Calculated properties

We ran r2SCAN + SOC on C10H14B2CdCl4N2O4 (P-1) and found that its spin splitting ΔE_VB is 0.00 meV, its spin-splitting parameter α of the valence band is 0.00 eV Å, its SOC-induced conduction-band spin splitting is 0.00 meV and its k-linear conduction-band spin-splitting coefficient is 0.00 eV Å.
When Cs2Ga3(As3O10)(AsO4)2 (C2/c) is calculated with r2SCAN + SOC, the spin splitting ΔE_VB is 0.00 meV, the spin-splitting parameter α of the valence band is 0.00 eV Å, the SOC-induced conduction-band spin splitting is 0.00 meV and the k-linear conduction-band spin-splitting coefficient is 0.00 eV Å.